Calculated properties

1. TaN (space group P-6m2), WC-type structure, in shear on (11-22) along [11-2-3], other stresses relaxed: r2SCAN length of the most stretched Ta–N bond at 17.5% shear strain 2.311 angstrom, length of the most stretched Ta–N bond at 21% shear strain 2.350 angstrom, length of the most stretched Ta–N bond at 24.5% shear strain 2.404 angstrom, length of the most stretched Ta–N bond at 28% shear strain 2.477 angstrom